According to TASK on r2SCAN geometries, hexagonal ZnO (P63mc) with Pb substituting for 6.25% of the Zn atoms (2.6×10²¹ cm⁻³) (neutral dopants on a regular lattice, r2SCAN cell of the dopant-free crystal, SOC off) (remark: not checked against measurements) has a Pb p level center in the CB above the VBM of 5.24 eV, a bottom of the Pb p level in the conduction band (above the valence band edge) of 4.94 eV, a top of the Pb-p-derived conduction-band states above the valence band maximum of 5.36 eV, a filling of the Pb p level in the conduction band of 0.0 % and a share on Pb of the Pb p level in the conduction band of 37 %.